formula; case; theory; shortest Ta-Al distance from the solute [Å]; shortest Ta-Sc distance from the solute [Å]; Bader charge on the Ta solute atom [e]; Hirshfeld-partitioned magnetic moment of solute Ta [μB]; volume of the Voronoi polyhedron around the Ta solute [Å3]
tantalum substituted for aluminum at the symmetrical Σ11 (113)[11̄0] tilt boundary in Al₃Sc with the L1_2 structure; energetically preferred site, 1.11 nm² of boundary area per solute atom; DFT (r2SCAN); 2.86; 2.93; -0.64; 0.00; 17.9